First-principles data

We ran PBEsol ΔSCF on r2SCAN+rVV10 geometries on an N atom (in C4H11N2Sb; bonded to 2 C and Sb) of the adsorbed product of the step O-Sb(NMe2)2* + H → O-Sb(NMe2)(NMeCH2)* + H2 (earlier: Sb(NMe2)3 binds at O-H and loses NMe2 as HNMe2) on hydroxylated α-cristobalite SiO<sub>2</sub>(101) (single silanols, 4.9 OH/nm²) (coverage 0.61 per nm²) (remark: not checked against measurements; the product may have lower forms; less sure, as electrons probably drifted into a level that the hole pulls down) and found that its core-level N 1s binding-energy shift (relative to N bonded to 2 C and Sb in gaseous Sb(NMe2)3) is 1.41 eV.
We ran HSE06 ΔSCF on r2SCAN+rVV10 geometries on an N atom (bonded to 2 C and Si, and to Al of the surface) of intact adsorbed SiH3(NiPr2) on bare AlN(10-10) (coverage 1.08 per nm²) (remark: not checked against measurements; at best metastable, as a reacted form is lower) and found that its core-level N 1s binding-energy shift (relative to N bonded to 2 C and Si in gaseous SiH3(NiPr2)) is 1.23 eV.
We ran r2SCAN ΔSCF on r2SCAN+rVV10 geometries on an N atom (in C6H14N; bonded to 2 C, and to 2 Co of the surface) of the adsorbed product of the step SiH3(NiPr2) → SiH3* + NiPr2* on bare Co(0001) surface (coverage 1.19 per nm²) (remark: not checked against measurements; the product may have lower forms) and found that its core-level N 1s binding-energy shift (relative to N bonded to 2 C and Si in gaseous SiH3(NiPr2), after adding the adsorbate-free surface's work function) is -1.06 eV, its initial-state part of the N 1s shift (relative to N bonded to 2 C and Si in gaseous SiH3(NiPr2), after adding the adsorbate-free surface's work function) is 1.93 eV and its final-state (screening) part of the N 1s shift (relative to N bonded to 2 C and Si in gaseous SiH3(NiPr2), after adding the adsorbate-free surface's work function) is -2.99 eV.
When an N atom (bonded to 2 C and Hf; one of 3 alike) of intact adsorbed Hf(NMe2)4 on aminated (001) surface of monoclinic HfO<sub>2</sub> with 3.8 bridging NH<sub>2</sub> and 3.8 bridging OH groups per nm² (coverage 0.95 per nm²) is calculated with PBEsol ΔSCF on r2SCAN+rVV10 geometries (remark: not checked against measurements; the surface is metastable, as it has a lower form; at best metastable, as a reacted form is lower), the core-level N 1s binding-energy shift (relative to N bonded to 2 C and Hf in gaseous Hf(NMe2)4) is -1.06 eV.